r²SCAN run on wurtzite AlN [P63mc], Ge on Al's site next to Li on Al's site, charge -1 (remark: such values missed their lab check) finished: defect-induced change in the 1s binding energy of one nitrogen atom 1.2 Å from the center of the defect (initial-state model, relative to the perfect crystal) = -0.56 eV, defect-induced change in the 1s binding energy of one nitrogen atom 2.1 Å from the center of the defect (initial-state model, relative to the perfect crystal) = 0.39 eV, N 1s ΔBE (initial state, defective minus perfect crystal, 2-atom average at 2.5 Å from the defect center) = -1.64 eV, N 1s ΔBE (initial state, defective minus perfect crystal, 2-atom average at 3.0 Å from the defect center) = 0.46 eV, defect-induced change in the 1s binding energy of one nitrogen atom 3.4 Å from the center of the defect (initial-state model, relative to the perfect crystal) = -1.57 eV
r²SCAN run on wurtzite gallium mononitride, iridium at the gallium position (Ir_Ga), charge state +2 (remark: such values missed their lab check) finished: N 1s ΔBE (initial state, defective minus perfect crystal, 3-atom average at 1.9 Å from the defect center) = 2.17 eV, defect-induced change in the 1s binding energy of one nitrogen atom 2.0 Å from the center of the defect (initial-state model, relative to the perfect crystal) = 2.06 eV, defect-induced change in the 1s binding energy of one nitrogen atom 3.1 Å from the center of the defect (initial-state model, relative to the perfect crystal) = 0.91 eV
r²SCAN run on hexagonal boron nitride, complex formed by a hydrogen interstitial and the nitrogen vacancy (H_i–V_N), at the experimental lattice parameters, charge state 0 (remark: such values missed their lab check) finished: N 1s ΔBE (initial state, defective minus perfect crystal, 2-atom average at 2.3 Å from the defect center) = -0.17 eV, N 1s ΔBE (initial state, defective minus perfect crystal, 2-atom average at 2.5 Å from the defect center) = 0.40 eV, defect-induced change in the 1s binding energy of one nitrogen atom 2.9 Å from the center of the defect (initial-state model, relative to the perfect crystal) = -0.02 eV, defect-induced change in the 1s binding energy of one nitrogen atom 3.0 Å from the center of the defect (initial-state model, relative to the perfect crystal) = -0.03 eV, defect-induced change in the 1s binding energy of one nitrogen atom 3.1 Å from the center of the defect (initial-state model, relative to the perfect crystal) = -0.11 eV, N 1s ΔBE (initial state, defective minus perfect crystal, 2-atom average at 3.2 Å from the defect center) = -0.02 eV